Calculated properties

MgIn2SiN4 (No. 33) was studied in r2SCAN meta-GGA, where its theoretical density equals 5.45 g cm⁻³, its energy above the lowest-energy combination of other phases equals 27 meV atom⁻¹ and its E_coh equals 4.50 eV atom⁻¹. In5Ge3 (P21/c) was studied in r2SCAN meta-GGA, where its ΔHf equals 0.03 eV atom⁻¹. Nb2Mn (No. 139) was studied in isotropic Eliashberg theory in r2SCAN, where its r2SCAN-based critical temperature within the isotropic Migdal–Eliashberg formalism equals 0.0 K. Cs4AgAu3 (No. 229) was studied in r2SCAN meta-GGA, where its volume per atom equals 40.0 A^3/atom. Within r2SCAN+U+rVV10, Cu3Si4O10(OH)2·H2O (P1) is found to have a theoretical density of 3.61 g cm⁻³ and an energy above the lowest-energy combination of other phases of 26 meV atom⁻¹. Within r2SCAN meta-GGA, MnAu (P4/mmm) is found to have a μ_0M (r2SCAN) of 0.00 T. NbV6W2 (No. 164) was studied in r2SCAN meta-GGA, where its B0 equals 183 GPa. Within r2SCAN+rVV10, Th2IrH3O2 (No. 107) is found to have a ΔHf of -1.89 eV atom⁻¹. GeS2 (No. 112) was studied in HSE06 hybrid DFT, where its calculated band gap Eg equals 3.88 eV. Experiment gives GeS2 (amorphous) an optical gap of 3.15 eV. YPdAs (Pnma) was studied in r2SCAN+rVV10, where its volume per atom equals 19.0 A^3/atom. Within r2SCAN meta-GGA, LaTaCuSi (No. 38) (remark: the magnetic order is undecided) is found to have a maximum on-site magnetic moment of 0.07 μB, a net magnetization of 0.01 T, an abs((N_↑ − N_↓)/(N_↑ + N_↓)) at EF of 7 % and an E(lowest non-FM order) − E(FM) of 1 meV per magnetic atom. CuTaF8 (P21) was studied in r2SCAN+rVV10, where its volume per atom equals 12.9 A^3/atom. Within diffusion Monte Carlo on cohesion (with LDA's fixed nodes, against r2SCAN), spinel MgSc2Se4 is found to have a change in cohesive energy on going from DFT to diffusion QMC of -0.09 eV atom⁻¹. Within HSE06 hybrid DFT, AlOI (No. 29) is found to have a calculated Eg^dir of 2.80 eV. SrAlC2 (No. 166) was studied in r2SCAN meta-GGA, where its theoretical density equals 3.64 g cm⁻³, its energy above the lowest-energy combination of other phases equals 113 meV atom⁻¹ and its E_coh equals 5.24 eV atom⁻¹. Within rev-vdW-DF2, NiGaSe2 (No. 122) (remark: the magnetic order is undecided) is found to have a magnetic moment per atom of 0.12 μB per atom.